DFT results

[r2SCAN with spin–orbit coupling] monoclinic SbPO4 (P2_1/m, No. 11), electrons: Seebeck coefficient at 300 K (doping 1e+18 per cm³) = -662 μV/K, Seebeck coefficient at 300 K (doping 1e+19 per cm³) = -464 μV/K, Seebeck coefficient at 300 K (doping 1e+20 per cm³) = -272 μV/K, Seebeck coefficient at 300 K (doping 1e+21 per cm³) = -120 μV/K
[HSE06 with spin–orbit coupling] orthorhombic TiP2S6 (Fdd2, No. 43), holes: Seebeck coefficient at 300 K (doping 1e+18 per cm³) = 672 μV/K, Seebeck coefficient at 300 K (doping 1e+19 per cm³) = 474 μV/K, Seebeck coefficient at 300 K (doping 1e+20 per cm³) = 277 μV/K, Seebeck coefficient at 300 K (doping 1e+21 per cm³) = 90 μV/K
[r2SCAN with spin–orbit coupling] monoclinic MgAsS3 (C2/m, No. 12), electrons: Seebeck coefficient at 300 K (doping 1e+18 per cm³) = -573 μV/K, Seebeck coefficient at 300 K (doping 1e+19 per cm³) = -375 μV/K, Seebeck coefficient at 300 K (doping 1e+20 per cm³) = -184 μV/K, Seebeck coefficient at 300 K (doping 1e+21 per cm³) = -52 μV/K
[HSE06 with spin–orbit coupling] rhombohedral ordered Mg0.8Zn0.2Se (R3m, No. 160), holes: Seebeck coefficient at 300 K (doping 1e+18 per cm³) = 456 μV/K, Seebeck coefficient at 300 K (doping 1e+19 per cm³) = 260 μV/K, Seebeck coefficient at 300 K (doping 1e+20 per cm³) = 102 μV/K, Seebeck coefficient at 300 K (doping 1e+21 per cm³) = 39 μV/K